Computed values

MACE-MPA-0 (machine-learned potential) predicts that hexagonal trirubidium arsenide (under biaxial strain of -1% in the (0001) plane) has an energy relative to the unstrained structure of 0.808 meV per atom and an average in-plane stress (σxx + σyy)/2 (tensile > 0) of -0.297 GPa.
MACE-MPA-0 (machine-learned potential) predicts that cadmium gallium oxide spinel ((001)-plane biaxial strain: +1%, cell clamped out of plane) has an energy relative to the unstrained structure of 2.262 meV per atom and an average in-plane stress (σxx + σyy)/2 (tensile > 0) of 2.974 GPa.
SevenNet-0 (machine-learned potential) predicts that Ru2RhPt (space group P3m1, no. 156) (ε_[1-100] = -1.2%, uniaxial) has an energy relative to the unstrained structure of 0.998 meV per atom and a uniaxial stress (tension positive) of -1.781 GPa.
GGA-PBEsol gives HgZn3S2Te2 (space group P3m1, no. 156) ((0001)-plane biaxial strain: -3%, cell clamped out of plane) an energy relative to the unstrained structure of 20.20 meV per atom and an average in-plane stress (σxx + σyy)/2 (tensile > 0) of -4.433 GPa.
PET-OMat-S (machine-learned potential) predicts that Sn3SiO8 (space group P2) (+2% uniaxial strain along [100]) has an energy relative to the unstrained structure of 2.474 meV per atom and a uniaxial stress (tension positive) of 3.645 GPa.
GFN1-xTB (tight binding) predicts that a two-dimensional (2D) nanosheet of ordered MoS0.5Se1.5 (under an in-plane biaxial strain of +1.5%) has an energy relative to the unstrained structure of 4.325 meV per atom and an average in-plane stress (tensile positive) of 1.394 N/m.
EAM (force field) predicts that TiTaW6 (space group Pmmm, no. 47) ((001)-plane biaxial strain: +1.6%, cell clamped out of plane) has an energy relative to the unstrained structure of 14.91 meV per atom and an average in-plane stress (σxx + σyy)/2 (tensile > 0) of 8.838 GPa.
SevenNet-l3i5 (machine-learned potential) predicts that ordered GaP0.2As0.8 (space group R3m, no. 160) (under biaxial strain of +0.5% in the (0001) plane) has an energy relative to the unstrained structure of 0.467 meV per atom and an average in-plane stress (σxx + σyy)/2 (tensile > 0) of 0.645 GPa.
Stillinger-Weber (force field) predicts that CdZn3S2Se2 (space group Cmm2, no. 35) (under biaxial strain of +0.8% in the (100) plane) has an energy relative to the unstrained structure of 1.113 meV per atom and an average in-plane stress (σxx + σyy)/2 (tensile > 0) of 0.994 GPa.
MACE-MPA-0 (machine-learned potential) predicts that ZrNiSi2 (space group Pmc21, no. 26) (under biaxial strain of +0.5% in the (100) plane) has an energy relative to the unstrained structure of 0.627 meV per atom and an average in-plane stress (σxx + σyy)/2 (tensile > 0) of 1.341 GPa.
PET-OMat-S (machine-learned potential) predicts that Fe2InO4 (space group R-3m, no. 166) ((0001)-plane biaxial strain: +3%, cell clamped out of plane) has an energy relative to the unstrained structure of 22.68 meV per atom and an average in-plane stress (σxx + σyy)/2 (tensile > 0) of 9.063 GPa.
GGA-PBEsol predicts that TiRuIrAl (space group P4mm, no. 99) (uniaxial strain ∥ [001]: +3%, transverse dimensions constant) (remark: doubtful) has an energy relative to the unstrained structure of 14.78 meV per atom.
PET-MAD-S 1.6 (machine-learned potential) predicts that TiMoSi4 (space group Amm2) (+3% biaxial strain in the (001) plane, other dimensions held) has an energy relative to the unstrained structure of 29.14 meV per atom and an average in-plane stress (σxx + σyy)/2 (tensile > 0) of 10.57 GPa.
r²SCAN gives a two-dimensional (2D) nanosheet of ordered InTe0.5Se0.5 (uniaxial strain εyy = -1%, y in-plane and ⊥ shortest lattice vector) an energy relative to the unstrained structure of 0.575 meV per atom and a 2D uniaxial stress σ (positive in tension) of -0.490 N/m.
optB88-vdW predicts that zirconium chloride (space group P2/c, no. 13) (ε_[100] = -2%, uniaxial) has an energy relative to the unstrained structure of 0.796 meV per atom and a uniaxial stress (tension positive) of -0.474 GPa.
GFN1-xTB (tight binding) gives WMoSe4 (space group Pmma) (+2% biaxial strain in the (100) plane, other dimensions held) an energy relative to the unstrained structure of 8.427 meV per atom and an average in-plane stress (σxx + σyy)/2 (tensile > 0) of 3.353 GPa.
PET-OMat-S+D3(BJ) (machine-learned potential) gives In4Te2SeS (space group P3m1) (+1% uniaxial strain along [11-20]) an energy relative to the unstrained structure of 0.449 meV per atom and a uniaxial stress (tension positive) of 0.457 GPa.
GGA-PBE gives CdZnW2O8 (space group P2, no. 3) (ε_[100] = -1.2%, uniaxial) an energy relative to the unstrained structure of 0.625 meV per atom and a uniaxial stress (tension positive) of -1.405 GPa.
PET-OMAD-S (machine-learned potential) gives VTiCN (space group P4/mmm, no. 123) (uniaxial strain ∥ [001]: +2%, transverse dimensions constant) an energy relative to the unstrained structure of 6.561 meV per atom and a uniaxial stress (tension positive) of 11.02 GPa.
GGA-PBE gives PbSnSe2 (space group R-3m, no. 166) (ε_[11-20] = +3.6%, uniaxial) an energy relative to the unstrained structure of 6.155 meV per atom and a uniaxial stress (tension positive) of 1.959 GPa.
PET-OMAD-S (machine-learned potential) predicts that a two-dimensional (2D) nanosheet of platinum(IV) selenide (uniaxial strain εyy = -0.5%, y in-plane and ⊥ shortest lattice vector) has an energy relative to the unstrained structure of 0.146 meV per atom and a 2D uniaxial stress σ (positive in tension) of -0.246 N/m.
r²SCAN predicts that Sc2InN3 (space group P4/mmm, no. 123) (ε_[001] = +3%, uniaxial) has an energy relative to the unstrained structure of 8.109 meV per atom and a uniaxial stress (tension positive) of 6.979 GPa.
PET-MAD-S 1.6 (machine-learned potential) gives PtNiGe2 (space group Pmc21) (-2.4% biaxial strain in the (001) plane) an energy relative to the unstrained structure of 7.817 meV per atom and an average in-plane stress (σxx + σyy)/2 (tensile > 0) of -3.666 GPa.
BKS (force field) predicts that silicon(IV) oxide (space group Fddd, no. 70) (ε_[100] = -0.5%, uniaxial) has an energy relative to the unstrained structure of 0.147 meV per atom and a uniaxial stress (tension positive) of -0.679 GPa.